Simulation summary

CaCoRuSi2 [I-4m2], vacancy: Co | r²SCAN, with the LDA for the positron, unrelaxed | positron lifetime with Co missing 192 ps